B2 NiMn, (110) facet, 4.1 Å film; vdW-DF-cx; surface energy σ 2.5 J m⁻²
Si₅C (space group Imm2, orthorhombic), (100) facet, 3.5 Å film; GGA-PBE; electron affinity 4.3 eV
Mn₂VPO₇ (space group Cm, monoclinic); PBE+U; V/N 13 Å³/atom
CaMg4O5 (space group R-3m); PBE0; theoretical width of the largest electronic gap close to E_F 6.819 eV; theoretical HOMO-LUMO gap 6.819 eV
Pb₂O₃ (space group P2₁/c, monoclinic), (010) facet, 5.8 Å film; PET-OMat-S (machine-learned potential); surface energy σ 0.4 J m⁻²
B2 WMo (space group Pm-3m), (110) surface, 13.3 Å film; GGA-PBE (remark: doubtful: it includes the strain energy of another functional's geometry); surface energy σ 3.0 J m⁻²
Pt, (111)-cut slab, about 9 Å thick, with Ir for the outermost Pt; WC; work function 5.8 eV
ordered Sn₀.₅Ge₀.₅ (space group F4̄3m, cubic); LDA (VWN); density of states N(E) averaged over approximately E_F ± 0.4 eV 0.073 states/eV per atom
ordered Cd₀.₅Hg₀.₅Se₀.₅Te₀.₅ (space group R3m, rhombohedral); HSEsol; theoretical band-gap energy 0.3 eV
GaAl₂P₃ (space group I4̄m2, tetragonal), (100) facet, 3.9 Å film; GGA-PBE; electron affinity 3.7 eV
MgInAl₂Si₂ (space group Pmn2₁, orthorhombic), Sn_{Si} defect (next to 4 Al, 2 In and 3 Mg), 1 in 8; DFT-LDA; lattice parameter a 4.027 Å; unit-cell parameter b 7.360 Å; lattice constant c 7.624 Å; average distance from the dopant site to its 9 nearest neighbors 2.916 Å; ΔV_atom/V_atom 3.111 %
OsRuAl₄ (space group C2/m, monoclinic); GGA-PBEsol; lattice parameter a 8.933 Å; unit-cell parameter b 3.144 Å; lattice constant c 6.284 Å; calculated density 8.024 g cm⁻³; average nearest-neighbor distance 2.592 Å; angle β between the conventional lattice vectors a and c 110.6 °
1T-SnSe₂ (space group P3̄m1, trigonal), two-dimensional crystal, 5 layers; PBE+D3; IP 5.8 eV
TaMoS₂Se₂ (space group P3m1, trigonal), V_{Ta}× defect, 24-atom cell, from the pure elements; PBE+D3(BJ); energy of formation 4.4 eV
InGa3As2Sb2 (space group P3m1); GGA-PBE; V/N 28 Å³/atom
Cs3RbAs4O8 (space group Pm); GGA-PBEsol; ΔE_mix vs. Pbcm RbAsO₂ and Pbcm CsAsO₂ 2.913 meV atom⁻¹
pyrite FeS2 (space group Pa-3), (001) surface, 8.0 Å film; GGA-PBEsol (remark: doubtful); average nearest-neighbor distance 2.150 Å; film thickness measured between the outermost atomic centers 6.519 Å; shortest interatomic distance 2.111 Å
SnGe₂SeTe₂ (space group P3m1, trigonal); GGA-PBEsol (remark: doubtful: it includes the strain energy of another functional's geometry); formation energy from the elements -0.2 eV/atom
BaMg2P2 (space group P-3m1), Cu substituting for Mg, 1 in 12; PET-OMAD-S (machine-learned potential); energy of substitution 1.7 eV
RuNiAl3 (space group I4mm); GGA-PBEsol; theoretical band-gap energy 0.0 eV
TiNiCd (space group P6̄2m, hexagonal); DFT-LDA; density of states N(E) averaged over approximately E_F ± 0.4 eV 0.948 states/eV per atom
R-Nb₂O₅ (space group C2/m, monoclinic), (100) facet, 6.5 Å film; HSE06@PBE; theoretical band-gap energy 4.0 eV [experiment: bulk Nb2O5 (amorphous): band gap = 3.4 eV]
ordered Sn₀.₂₅Si₀.₂₅Ge₀.₅ (space group P4̄m2, tetragonal), Ga_{Sn} defect, 1 in 8; PET-MAD-S 1.6 (machine-learned potential); energy of substitution -0.4 eV
FeS (space group P4/nmm, tetragonal), two-dimensional crystal, 1 layer; DFT-LDA; work function 4.8 eV